First-principles data

| Crystal | Case | Theory | Remark | Thermochemical threshold at 0 K [eV] |
|---|---|---|---|---|
| gas-phase dissociative ionization e⁻ + Te(NH2)(NEtMe) → Te(NH2) + NEtMe⁺ (rearranged) + 2 e⁻ | - | B2GP-PLYP-D3(BJ)//ωB97X-D3(BJ) | not checked against measurements | 7.02 |
| dissociative electron ionisation of an isolated MoO₂I molecule giving neutral MoOI, O⁺ and 2 outgoing electrons | - | B2GP-PLYP-D3(BJ)//ωB97X-D3(BJ) | not checked against measurements | 20.17 |
| the gas-phase dissociative ionization e⁻ + CH3CO → CH2=C=O⁺ + H + 2 e⁻ | parent molecule: acetyl radical | ωB97M-V//ωB97X-D3(BJ) | not checked against measurements | 11.30 |
| gas-phase dissociative electron attachment e⁻ + SnMe(NMe2) → Sn(NMe2) + CH3⁻ | - | r²SCAN-D4//ωB97X-D3(BJ) | not checked against measurements | 2.37 |
| gas-phase ion-pair formation e⁻ + Te(iPr)Cl → TeCl⁻ + iPr⁺ + e⁻ | - | CCSD(T)//ωB97X-D3(BJ) | not checked against measurements | 7.22 |
| gas-phase dissociative ionization e⁻ + SnMe3(acac) → SnMe2(acac) + CH3⁺ + 2 e⁻ | acac: acetylacetonato | PBE0-D3(BJ)//ωB97X-D3(BJ) | not checked against measurements | 12.70 |
| gas-phase ion-pair formation e⁻ + ZrCl4(thf) → ZrCl3(thf)⁺ + Cl⁻ + e⁻ | thf: tetrahydrofuran | ωB97M-V//ωB97X-D3(BJ) | not checked against measurements | 6.93 |
| the gas-phase dissociative ionization e⁻ + Ti(NMe2)(OH)2 → Ti(NMe2)(OH) + OH⁺ + 2 e⁻ | - | CCSD(T)//ωB97X-D3(BJ) | not checked against measurements | 18.39 |
| TiCl₂(NH₃) + Cl⁻ channel of DEA to gaseous TiCl₃(NH₃) | - | ωB97M-V//ωB97X-D3(BJ) | not checked against measurements | 0.83 |
| gas-phase dissociative ionization e⁻ + SiMe2(NCO) → SiMe(NCO)⁺ + CH3 + 2 e⁻ | - | r²SCAN-D4//ωB97X-D3(BJ) | not checked against measurements | 10.55 |
| WS + Cl⁻ channel of DEA to gaseous WSCl | - | r²SCAN-D4//ωB97X-D3(BJ) | not checked against measurements; a ground state's spin is unsure | 1.60 |
| InO + I⁻ channel of DEA to gaseous InOI | - | PBE0-D3(BJ)//ωB97X-D3(BJ) | not checked against measurements | -0.81 |
| PtCl₃ + Cl⁻ channel of DEA to gaseous PtCl₄ | - | r²SCAN-D4//ωB97X-D3(BJ) | not checked against measurements | -1.32 |
| the gas-phase dissociative ionization e⁻ + SiH3(NH2) → SiH3 + NH2⁺ + 2 e⁻ | - | PBE0-D3(BJ)//ωB97X-D3(BJ) | not checked against measurements | 15.27 |
| TiCl₃(CO) + Cl⁻ channel of DEA to gaseous TiCl₄(CO) | - | B2GP-PLYP-D3(BJ)//ωB97X-D3(BJ) | not checked against measurements | 0.03 |
| the gas-phase dissociative ionization e⁻ + Ru(cod)(CO)3 → Ru(cod)(CO)2⁺ + CO + 2 e⁻ | cod: 1,5-cyclooctadiene | ωB97M-V//ωB97X-D3(BJ) | not checked against measurements | 7.59 |
| the gas-phase ion-pair formation e⁻ + TaCl(OMe) → Ta(OMe)⁺ + Cl⁻ + e⁻ | - | r²SCAN-D4//ωB97X-D3(BJ) | not checked against measurements; a ground state's spin is unsure | 8.36 |
| gas-phase dissociative ionization e⁻ + GeCl4(PMe3) → GeCl3(PMe3) + Cl⁺ + 2 e⁻ | - | r²SCAN-D4//ωB97X-D3(BJ) | not checked against measurements | 16.15 |
| electron-impact ion-pair formation from gas-phase IrH₂F₂ giving IrH₂F⁺ and F⁻ | - | r²SCAN-D4//ωB97X-D3(BJ) | not checked against measurements | 10.46 |
| gas-phase dissociative electron attachment e⁻ + SbMe2(iPr) → SbMe(iPr)⁻ + CH3 | - | PBE0-D3(BJ)//ωB97X-D3(BJ) | not checked against measurements | 1.58 |
| Cl⁻ loss from gaseous BCl₃(py) upon electron attachment to leave BCl₂(py) | py: pyridine | ωB97M-V//ωB97X-D3(BJ) | not checked against measurements | 0.14 |
| the gas-phase ion-pair formation e⁻ + GeH3(SiH3) → GeH3⁻ + SiH3⁺ + e⁻ | - | CCSD(T)//ωB97X-D3(BJ) | not checked against measurements | 9.59 |
| gas-phase dissociative ionization e⁻ + In(allyl)2 → In(allyl)⁺ + allyl + 2 e⁻ | - | B2GP-PLYP-D3(BJ)//ωB97X-D3(BJ) | not checked against measurements | 7.12 |
| electron-impact ion-pair formation from gas-phase TiHF giving TiH⁺ and F⁻ | - | B2GP-PLYP-D3(BJ)//ωB97X-D3(BJ) | not checked against measurements | 9.53 |